Simulation summary

Within HSE12s, the RbCrVCl6(11-20) surface (P312) (12.4 Å thick film) (remark: doubtful: it includes the strain energy of another functional's geometry) is found to have an E_surf of 0.35 J m-2.